Within r2SCAN meta-GGA, the polar Pca2₁ phase of Hf₀.₅Zr₀.₅O₂ with 3.12 cat.% Mg and compensating vacancies on 1.56% of O sites ((111) film, equibiaxial strain -3%, one SQS realization (Zr₁₆Hf₁₅MgO₆₃), lowest unconstrained path found for polarization switching in 32 f.u.) (remark: not checked against measurements; the path passes a structure below both polar states) is found to have an activation barrier for ferroelectric switching of 18.5 meV per formula unit.
wurtzite AlN with 8.33% Gd on the cation sublattice ((0001) film, +2% biaxial strain, Al₄₄Gd₄N₄₈ SQS cell, homogeneous polarization switching via the h-BN-like structure) was studied in r2SCAN meta-GGA (remark: not checked against measurements), where its activation barrier for ferroelectric switching equals 294.7 meV per formula unit and its E_reversed − E_initial (dopants fixed in place) equals 0.7 meV per formula unit.
Within HSE06 on r2SCAN+rVV10 geometries, the polar Pca2₁ phase of ZrO₂ with 6.25 cat.% Gd and compensating vacancies on 1.56% of O sites (uniform cation-plane-crossing switching path through Pbcm (oxygen crosses), (001) film, ε_biax = -2%, one quasirandom Zr₃₀Gd₂O₆₃ cell) (remark: not checked against measurements) is found to have an activation barrier for ferroelectric switching of 169.5 meV per formula unit.
Within DFT-LDA, the polar Pca2₁ phase of HfO₂ with 3.12 cat.% Ca and compensating vacancies on 1.56% of O sites (uniform cation-plane-crossing switching path through Pbcm (oxygen crosses), (111) film, ε_biax = -3%, one quasirandom Hf₃₁CaO₆₃ cell) (remark: not checked against measurements) is found to have an activation barrier for ferroelectric switching of 134.5 meV per formula unit, an E_reversed − E_initial (dopants fixed in place) of 0.7 meV per formula unit and a switched charge density along c divided by two (P_s) of 64.5 μC/cm2.
Within DFT-LDA, wurtzite GaN with 33.3% In on the cation sublattice ((0001) film, equibiaxial strain +1%, one SQS realization (Ga₃₂In₁₆N₄₈), lowest unconstrained path found for polarization switching in 48 f.u.) (remark: not checked against measurements) is found to have an activation barrier for ferroelectric switching of 104.7 meV per formula unit.
Within DFT-LDA, HfO₂ (polar orthorhombic, No. 29) doped with Sc and Nb on 3.12% and 3.12% of the cation sites respectively (zero stress, one Hf₃₀ScNbO₆₄ SQS supercell, coherent switching path through the t-phase) (remark: not checked against measurements) is found to have an activation barrier for ferroelectric switching of 75.6 meV per formula unit, an E_reversed − E_initial (dopants fixed in place) of -0.1 meV per formula unit and a switched charge density along c divided by two (P_s) of 57.1 μC/cm2.
Within HSE06 on r2SCAN+rVV10 geometries, the polar Pca2₁ phase of HfO₂ with 3.12 cat.% Ba and compensating vacancies on 1.56% of O sites ((001) film, equibiaxial strain -1%, one SQS realization (Hf₃₁BaO₆₃), lowest unconstrained path found for polarization switching in 32 f.u.) (remark: not checked against measurements; the path passes a structure below both polar states) is found to have an activation barrier for ferroelectric switching of 35.8 meV per formula unit.
Within r2SCAN meta-GGA, wurtzite GaN with 33.3% Sc on the cation sublattice (no applied stress, one quasirandom Ga₃₂Sc₁₆N₄₈ supercell, lowest-energy route found for polarity inversion of 48 f.u., path unconstrained) (remark: not checked against measurements) is found to have an activation barrier for ferroelectric switching of 83.5 meV per formula unit.
Within r2SCAN meta-GGA, wurtzite-type GaN (+1% biaxially strained (0001) film, concerted polarization flip through the flat-layered hexagonal structure) (remark: not checked against measurements) is found to have an activation barrier for ferroelectric switching of 530.5 meV per formula unit.
wurtzite GaN with 16.7% Nd on the cation sublattice (zero stress, one Ga₄₀Nd₈N₄₈ SQS supercell, coherent switching path through the planar layered-hexagonal structure) was studied in r2SCAN meta-GGA (remark: not checked against measurements), where its activation barrier for ferroelectric switching equals 397.6 meV per formula unit, its E_reversed − E_initial (dopants fixed in place) equals 7.1 meV per formula unit and its switched charge density along c divided by two (P_s) equals 119.8 μC/cm2.
the polar Pca2₁ phase of Hf₀.₅Zr₀.₅O₂ with 6.25 cat.% Ga and compensating vacancies on 1.56% of O sites (biaxially strained (+2%) (001) film, single Hf₁₅Zr₁₅Ga₂O₆₃ SQS, coherent polarization reversal through the tetragonal structure) was studied in r2SCAN+rVV10 (remark: not checked against measurements; the tetragonal structure is distorted), where its activation barrier for ferroelectric switching equals 32.2 meV per formula unit, its E_reversed − E_initial (dopants fixed in place) equals 28.9 meV per formula unit and its switched charge density along c divided by two (P_s) equals 36.6 μC/cm2.
the polar Pca2₁ phase of ZrO₂ with 6.25 cat.% Sc and compensating vacancies on 1.56% of O sites (biaxially strained (+2%) (111) film, single Zr₃₀Sc₂O₆₃ SQS, coherent polarization reversal through the tetragonal structure) was studied in r2SCAN meta-GGA (remark: not checked against measurements), where its activation barrier for ferroelectric switching equals 24.1 meV per formula unit, its E_reversed − E_initial (dopants fixed in place) equals 8.0 meV per formula unit and its switched charge density along c divided by two (P_s) equals 41.4 μC/cm2.
Within DFT (PBEsol), wurtzite Al₀.₇₅Sc₀.₂₅N with 12.5% Gd on the cation sublattice (zero stress, one Al₃₀Sc₁₂Gd₆N₄₈ SQS supercell, coherent switching path through the planar layered-hexagonal structure) (remark: not checked against measurements) is found to have an activation barrier for ferroelectric switching of 97.3 meV per formula unit and an E_reversed − E_initial (dopants fixed in place) of 8.7 meV per formula unit.
Within r2SCAN meta-GGA, wurtzite AlN with Lu on 8.33% of the cation sites ((0001) film at +1% biaxial strain, one quasi-random Al44Lu4N48 cell, uniform polarization reversal through the layered hexagonal structure) (remark: not checked against measurements) is found to have an activation barrier for ferroelectric switching of 335.0 meV per formula unit, an E_reversed − E_initial (dopants fixed in place) of 0.3 meV per formula unit and a switched charge density along c divided by two (P_s) of 123.0 μC/cm2.
Within r2SCAN+rVV10, polar orthorhombic (Pca21) Hf0.5Zr0.5O2 with Si on 6.25% of the cation sites ((001) film at -2% biaxial strain, one quasi-random Hf15Zr15Si2O64 cell, uniform polarization reversal through the tetragonal structure) (remark: not checked against measurements) is found to have an activation barrier for ferroelectric switching of 37.9 meV per formula unit, an E_reversed − E_initial (dopants fixed in place) of 4.1 meV per formula unit and a switched charge density along c divided by two (P_s) of 50.1 μC/cm2.
wurtzite Al₀.₇₅Sc₀.₂₅N with 8.33% Y on the cation sublattice ((0001) film, equibiaxial strain +3%, one SQS realization (Al₃₂Sc₁₂Y₄N₄₈), lowest unconstrained path found for polarization switching in 48 f.u.) was studied in DFT (PBEsol) (remark: not checked against measurements), where its activation barrier for ferroelectric switching equals 37.4 meV per formula unit.
w-Al₀.₇₅Sc₀.₂₅N with Be at 18.8% of the metal sites and charge-balancing vacancies at 6.25% of the N sites (zero stress, one Al₂₇Sc₁₂Be₉N₄₅ SQS supercell, coherent switching path through the planar layered-hexagonal structure) was studied in HSE06 on r2SCAN+rVV10 geometries (remark: not checked against measurements), where its activation barrier for ferroelectric switching equals 95.5 meV per formula unit.
ZrO₂ (polar orthorhombic, No. 29) doped with Y and Ta on 3.12% and 3.12% of the cation sites respectively (zero stress, one Zr₃₀YTaO₆₄ SQS supercell, coherent switching path through the t-phase) was studied in DFT (PBEsol) (remark: not checked against measurements), where its activation barrier for ferroelectric switching equals 38.7 meV per formula unit, its E_reversed − E_initial (dopants fixed in place) equals -1.6 meV per formula unit and its switched charge density along c divided by two (P_s) equals 54.0 μC/cm2.
Within r2SCAN+rVV10, the polar Pca2₁ phase of ZrO₂ with 6.25 cat.% Al and compensating vacancies on 1.56% of O sites (stress-free, single Zr₃₀Al₂O₆₃ special quasirandom structure, collective polarization reversal through the Pbcm intermediate with oxygen crossing the cation planes) (remark: not checked against measurements) is found to have an activation barrier for ferroelectric switching of 126.6 meV per formula unit, an E_reversed − E_initial (dopants fixed in place) of 15.7 meV per formula unit and a switched charge density along c divided by two (P_s) of 73.8 μC/cm2.
Within r2SCAN meta-GGA, wurtzite ZnO with 8.33% Ca on the cation sublattice (no applied stress, one quasirandom Zn₄₄Ca₄O₄₈ supercell, lowest-energy route found for polarity inversion of 48 f.u., path unconstrained) (remark: not checked against measurements) is found to have an activation barrier for ferroelectric switching of 52.4 meV per formula unit.
Within DFT-LDA, polar orthorhombic (Pca21) Hf0.5Zr0.5O2 with uncompensated vacancies on 1.56% of the O sites ((001) film at -2% biaxial strain, one quasi-random Hf16Zr16O63 cell, uniform polarization reversal with oxygen crossing the cation planes, through Pbcm) (remark: not checked against measurements) is found to have an activation barrier for ferroelectric switching of 120.9 meV per formula unit, an E_reversed − E_initial (dopants fixed in place) of 0.1 meV per formula unit and a switched charge density along c divided by two (P_s) of 65.8 μC/cm2.
Within DFT (PBEsol), wurtzite ZnO with 50% Mg on the cation sublattice ((0001) film, 0% biaxial strain, Zn₂₄Mg₂₄O₄₈ SQS cell, homogeneous polarization switching via the h-BN-like structure) (remark: not checked against measurements) is found to have an activation barrier for ferroelectric switching of 170.8 meV per formula unit and an E_reversed − E_initial (dopants fixed in place) of 0.0 meV per formula unit.
Within r2SCAN+rVV10, o-HfO₂ (Pca2₁, polar) ((001) film, +1% biaxial strain, lowest-barrier unconstrained switching path found, 32 f.u.) (remark: not checked against measurements) is found to have an activation barrier for ferroelectric switching of 40.4 meV per formula unit.
Within DFT-LDA, wurtzite Al₀.₇₅Sc₀.₂₅N with 16.7% Ga on the cation sublattice (zero stress, one Al₂₈Sc₁₂Ga₈N₄₈ SQS supercell, coherent switching path through the planar layered-hexagonal structure) (remark: not checked against measurements) is found to have an activation barrier for ferroelectric switching of 127.4 meV per formula unit and an E_reversed − E_initial (dopants fixed in place) of 4.3 meV per formula unit.